{"formula": "silver cadmium aluminum telluride (AgCd2AlTe4)", "sg": "I-42m, No. 121", "xc": "r²SCAN+rVV10", "electron band mass [m0]": 0.13}